Q: What does r2SCAN with independent particles and HSE06's gap, where absorption reaches 1 per μm give for Sr8Al12O21Te2 in Cm?
A: The photon energy at which absorption reaches 1 per μm is 3.58 eV.

Task: estimate the r2SCAN+D4 with independent particles and r2SCAN+D4's gap, where absorption reaches 1 per μm result for GeSe2 in Pna21 (remark: by direct transitions alone, 0.33 eV above the indirect gap).
Answer: photon energy at which absorption reaches 1 per μm 2.11 eV

Task: estimate the r2SCAN+rVV10 with independent particles and HSE06's gap, where absorption reaches 1 per μm result for MgBe2Cl6 in C2 (gap: HSE06, wavelength: 589, thickness: 500) (remark: by direct transitions alone, 0.14 eV above the indirect gap).
Answer: photon energy at which absorption reaches 1 per μm 7.35 eV

Task: estimate the r2SCAN with independent particles and HSE06's gap, where absorption reaches 1 per μm result for Ca2P2Se6 in P21/c (remark: by direct transitions alone, 0.14 eV above the indirect gap).
Answer: photon energy at which absorption reaches 1 per μm 3.33 eV

Q: What does r2SCAN+rVV10 with independent particles and HSE06's gap, where absorption reaches 1 per μm give for Li4SrP2 in R-3m (remark: by direct transitions alone, 1.09 eV above the indirect gap)?
A: The photon energy at which absorption reaches 1 per μm is 2.73 eV.

Q: What does r2SCAN+rVV10 with independent particles and HSE06's gap, where absorption reaches 1 per μm give for RaHfS3 in I4/mcm (gap: HSE06, wavelength: 589, thickness: 500) (remark: by direct transitions alone, 0.21 eV above the indirect gap)?
A: The photon energy at which absorption reaches 1 per μm is 2.03 eV.

Q: What does an independent-particle absorption spectrum (r2SCAN+D4, shifted to HSE06's gap) give for SiPCl in Pnnm (remark: by direct transitions alone, 0.45 eV above the indirect gap)?
A: The photon energy at which absorption reaches 1 per μm is 3.66 eV.

Q: What does r2SCAN with independent particles and HSE06's gap, where absorption reaches 1 per μm give for BaCdO2 in Cmcm (remark: by direct transitions alone, 0.80 eV above the indirect gap)?
A: The photon energy at which absorption reaches 1 per μm is 3.16 eV.

Q: What does r2SCAN+rVV10 with independent particles and HSE06's gap, where absorption reaches 1 per μm give for K2ZnGeS4 in P42/nnm (remark: by direct transitions alone, 0.58 eV above the indirect gap)?
A: The photon energy at which absorption reaches 1 per μm is 3.09 eV.

Q: What does r2SCAN+rVV10 with independent particles and G0W0's gap, where absorption reaches 1 per μm give for CsK4LiSb2 in P63/mmc (gap: G0W0, wavelength: 589, thickness: 50)?
A: The photon energy at which absorption reaches 1 per μm is 1.79 eV.

Q: What does an independent-particle absorption spectrum (r2SCAN, shifted to HSE06's gap) give for BaGeTeS in Pmn21 (remark: by direct transitions alone, 0.08 eV above the indirect gap)?
A: The photon energy at which absorption reaches 1 per μm is 1.35 eV.

Task: estimate the r2SCAN+rVV10 with independent particles and HSE06's gap, where absorption reaches 1 per μm result for YInP2 in P3m1 (gap: HSE06, wavelength: 589, thickness: 500) (remark: by direct transitions alone, 0.37 eV above the indirect gap).
Answer: photon energy at which absorption reaches 1 per μm 1.71 eV

Task: estimate the r2SCAN+rVV10 with independent particles and HSE06's gap, where absorption reaches 1 per μm result for β-PbO in Pbcm (gap: HSE06, wavelength: 589, thickness: 500) (remark: by direct transitions alone, 0.30 eV above the indirect gap).
Answer: photon energy at which absorption reaches 1 per μm 3.26 eV

Q: What does r2SCAN+rVV10 with independent particles and HSE06's gap, where absorption reaches 1 per μm give for SrCuTeF in P4/nmm?
A: The photon energy at which absorption reaches 1 per μm is 2.99 eV.

Q: What does r2SCAN+rVV10 with independent particles and r2SCAN+rVV10's gap, where absorption reaches 1 per μm give for CsYHgTe3 in Cmcm (gap: own, wavelength: 2000, thickness: 500)?
A: The photon energy at which absorption reaches 1 per μm is 1.52 eV.

Task: estimate the r2SCAN+rVV10 with independent particles and G0W0's gap, where absorption reaches 1 per μm result for Si2P4O3F2 in P21 (gap: G0W0, wavelength: 589, thickness: 500).
Answer: photon energy at which absorption reaches 1 per μm 2.08 eV